Simulation summary

compound  symmetry  theory  remark  result
Ag$_8$MnIn$_7$Te$_{12}$Se$_3$I  P1, #1  r2SCAN+rVV10  -  theoretical band gap E$_g$ 0.7 eV
Ba11SrLu23AgO48  P1  r²SCAN  -  atomic volume 15 Å³ per atom
Nd$_3$InSe$_6$  P2$_1$2$_1$2, #18  r²SCAN  -  atomic volume 26 Å³ per atom
Sc$_2$In$_4$O$_9$  P-3c1, #165  r²SCAN  -  K$_0$ 181 GPa
Zr$_2$Tl$_2$C  P-3m1, #164  r²SCAN  -  magnetic moment 0.0 μB/atom
PuO2(SO4)  P-1  r2SCAN+rVV10  the magnetic order is undecided  maximum on-site magnetic moment 1.62 μ_B; volume magnetization μ$_{0M}$ 0.21 T; energy by which FM order is favored over the best competing order 0.0 meV per magnetic atom
FeIn31O48  R-3  r²SCAN  -  E$_f$ -1.8 eV/atom
ScV$_2$C$_2$(10-14) surface  R-3m, #166  r²SCAN  -  work function φ 4.0 eV
Pd$_5$Hg  C2/m, #12  LDA  -  K$_0$ 204 GPa
LiP3H2  Cc  HSE06  -  theoretical band gap E$_g$ 2.9 eV
PbMg$_2$ZrO$_6$  R-3, #148  r²SCAN  -  E$_f$ -2.6 eV/atom
Ta3C2  R3m  r²SCAN  -  K$_0$ 285 GPa